Simulation summary

compound; space group; system; theory; remark; VBM depth below vacuum [eV]; measured
Sr3As2; Immm; (010) surface, 6.0 Å film; TM; -; 3.0; -
GaB2As2Sb; Imm2; (100) surface plane, film 3.5 angstroms in thickness; mBEEF; -; 5.4; -
GaIn3P4; I-42m; (100) surface plane, film 14.4 angstroms in thickness; MS-PBEl; -; 5.4; -
HfBa2S2Se2; I4/mmm; (100) surface plane, film 4.9 angstroms in thickness; r2SCAN; -; 4.9; -
GeSi4; I4_1/amd; (001) surface plane, 13.7 Å slab, dangling bonds saturated with H; r2SCAN; -; 5.0; -
AlGaSe3; R3c; (11-20) surface plane, film 6.4 angstroms in thickness; PBEsol; doubtful: the cells may differ in a second way, such as a distortion that only some of them made, so their differences needn't come from the stated change; 5.6; -
stishovite (silicon dioxide); P4_2/mnm; (100) surface plane, film 4.2 angstroms in thickness; LDA; -; 9.2; SiO2 (amorphous): ionisation energy 9.4 eV
W2S3Te; C2/m; sheet, 2 layers; r2SCAN+D3(BJ); -; 4.4; -